SiGeC3 (No. 8) by HSE12 (remark: doubtful: the cell and its end members may not have kept one structure) → enthalpy of mixing ΔH_mix from the C2/m end members Si2C3 and Ge2C3 5.399 meV per atom